Ge1 Pt4 Si2 Sn1 Zr4 (Pm, no. 6) by DFT-r2SCAN (remark: doubtful) -> effective mass of electrons 1.07 m_e
C5H12O4 (I-4, no. 82), under 2 GPa by DFT (LDA) -> effective mass of electrons 0.83 m_e
C4H9NO4Se (Pc), +1.6% biaxial strain in the (001) plane, other dimensions held by rVV10 (remark: doubtful) -> effective mass of electrons 2.65 m_e
Bi1 Cu2 La1 O4 (P-3m1, no. 164) by DFT-PBEsol -> effective mass of electrons 0.85 m_e
Mg2 S3 Sn1 (P3m1, no. 156) by DFT-r2SCAN -> effective mass of electrons 0.71 m_e
TiSHCl (R3m) by TASK -> effective mass of electrons 2.17 m_e
C6H11NSe5 (P1, no. 1), under 4 GPa by rVV10 -> effective mass of electrons 1.07 m_e
Hf1 O3 Zn1 (Pnma, no. 62) by DFT-r2SCAN -> effective mass of electrons 0.37 m_e
S6 Ti1 Zr2 (P-31m, no. 162) by DFT-r2SCAN -> effective mass of electrons 0.70 m_e
Mg1 Sc2 Se2 Te2 (C2, no. 5), fixed MgAl2Se2Te2 cell by HSE03 -> effective mass of electrons 1.15 m_e
indium oxide (C2/m, no. 12), -3% (001) biaxial strain by DFT-r2SCAN -> effective mass of electrons 0.17 m_e [lab value: unstrained In2O3 (Ia-3): electron mass = 0.3 m_e (crystalline)]
Li1 Se2 Yb1 (R-3m, no. 166), fixed LiYbS2 cell by DFT-r2SCAN -> effective mass of electrons 0.34 m_e
cubic sodium niobate, under 4 GPa by r2SCAN+D3(BJ) (remark: doubtful) -> effective mass of electrons 0.41 m_e
Ge1 N8 Pb1 Si4 (I-4, no. 82), +3% shear deformation between [100] and [001] by GFN1-xTB (tight binding) -> effective mass of electrons 0.82 m_e
Ba3 Nb1 O9 Ta1 Zn1 (P3m1, no. 156) by DFT-PBEsol -> effective mass of electrons 0.87 m_e
Mn4Si7 (P-4c2), -1.6% uniaxial strain along [001] by DFT-PBEsol (remark: doubtful) -> effective mass of electrons 5.06 m_e
Nb2 O8 Pb3 (R-3m, no. 166), fixed Ba3Nb2O8 cell by DFT-HSE06 -> effective mass of electrons 1.49 m_e
sulfur (P3_221, no. 154) by DFT-r2SCAN -> effective mass of electrons 0.87 m_e
C16H10CdN4O2 (P-1, no. 2) by rVV10 -> effective mass of electrons 4.13 m_e
defect zinc-blende Si3P4 by SCAN -> effective mass of electrons 0.41 m_e
Cl2 O1 (I4_1/amd, no. 141) by r2SCAN+D3(BJ) -> effective mass of electrons 0.80 m_e
C1 Cl6 Ga4 O1 (R3m, no. 160) by MS1 -> effective mass of electrons 1.23 m_e
ordered Cd0.25Hg0.75S (P-43m, no. 215), fixed MgHg3S4 cell by rSCAN -> effective mass of electrons 0.04 m_e
Ca9Te2SeC9 (P-62m) by rSCAN -> effective mass of electrons 1.19 m_e